Formula, Case, Method, Remark, Mean length of the As atom's bonds to the host (in the third atomic layer) [Å]
Cl-covered Ge(110), "neutral As atom on Ge's site, 1.36 nm² cell", r²SCAN+rVV10, includes the strain of a crowded layer; its electronic state is in doubt, 2.50